Calculated properties

- Zr3C2Bi [P63/mmc]: DFT (r2SCAN) incompressibility 148 GPa
- strontium tungsten nitride (SrWN3) [P21/c], (100)-oriented surface: DFT (r2SCAN) ionization potential 3.26 eV